Calculated properties

formula	space group	system	functional	result
TiFeSi	Pnma	-	r2SCAN meta-GGA	compression modulus 161 GPa
Sc₂TiO₅	Cmc2₁, orthorhombic	V_{Ti}	the study of a defect in DD-RSH-CAM (with r2SCAN's lattice and size correction)	donor level below the CBM (DD-RSH-CAM) 4.49 eV; deepest defect level from the nearest band edge (DD-RSH-CAM) 3.17 eV
La2MgNi9	R3m	-	r2SCAN meta-GGA	current spin polarisation (positive for majority spin) -23 %; lowest intraband plasma frequency over all polarization directions 1.92 eV; maximum plasma frequency over all directions 2.30 eV; ρλ figure of merit 21.3 10⁻¹⁶ Ω m²; resistivity–mean free path product along the most favorable axis 20.0 10⁻¹⁶ Ω m²; highest ρλ among the transport axes 24.6 10⁻¹⁶ Ω m²
MgAl₂Se₂S₂	R-3m, rhombohedral	-	r2SCAN meta-GGA	compression modulus 31 GPa
MgPt5P	P4/mmm	-	r2SCAN meta-GGA	density 16.09 g cm⁻³; energy relative to competing phases -76 meV/atom; cohesive energy 5.43 eV/atom; density of states at the Fermi level 0.39 per eV per atom
ScGeSi	Cmcm, orthorhombic	-	r2SCAN meta-GGA	E_f -0.5 eV/atom
MgMn₂SnO₆	R3, rhombohedral	-	r2SCAN+U	E_f -2.2 eV/atom
Ca₄Sb₂S	I-42d, tetragonal	-	r2SCAN+rVV10	magnetic moment 0.0 Bohr magnetons per atom
anglesite (PbSO4)	Pnma	-	HSE06 with spin-orbit coupling where it matters, at 300 K	electron density-of-states effective mass (HSE06) 2.29 mₑ
SbO(PO₄)	C2/c, monoclinic	-	GGA-PBEsol	density 4.40 g cm⁻³; energy relative to competing phases -82 meV/atom
Ca₄ReN₄	P-1, triclinic	-	r2SCAN meta-GGA	E_f -0.9 eV/atom
CdZrBr₆	P-31c, trigonal	-	r2SCAN+rVV10	magnetic moment 0.0 Bohr magnetons per atom
ErVO4	I41/amd	-	r2SCAN meta-GGA	density 6.03 g cm⁻³; energy relative to competing phases -158 meV/atom
Na2CdSiO4	I-42m	-	HSE06 hybrid DFT	calculated Eg^dir 4.50 eV; calculated Eg^SOC 3.72 eV
BaMo(AsO₄)₂	C2/m, monoclinic	-	r2SCAN+U	density 4.67 g cm⁻³; energy relative to competing phases 0 meV/atom
Sc₄AlN₃	P6₃/mmc, hexagonal	-	r2SCAN meta-GGA	atomic volume 14 Å^3/atom